At the PET-OMAD-S (machine-learned potential) level, Y2TaNb3Ge4 (space group C222) shows an energy of formation of -0.6 eV/atom.